Simulation summary

Formula  Space group  Case  Functional  Remark  Result
ZrTiPd2Si2  No. 160  under biaxial strain of +1.6% in the (11-20) plane  r²SCAN  -  E_onset (α = 10 μm⁻¹) 1.606 eV; R(589 nm) 56.42 %; n(589 nm) 5.604; extinction coefficient κ (λ = 589 nm) 2.798; n(193 nm) 1.679; extinction coefficient κ (λ = 193 nm) 2.674
SnZn4Se5  No. 139  -  HSE  doubtful: it includes the strain energy of another functional's geometry  formation energy from the elements -0.47 eV per atom
YHfSb  No. 129  -  r²SCAN  -  N(E) within ~0.2 eV of EF 0.737 states/eV per atom; Voigt–Reuss–Hill shear modulus 46.72 GPa; Young's modulus (Voigt–Reuss–Hill average) 119.8 GPa; C11 129.9 GPa; C12 80.92 GPa; C13 59.27 GPa
NbW2B6  No. 166  -  r²SCAN  -  cell volume per atom 8.9 Å^3/atom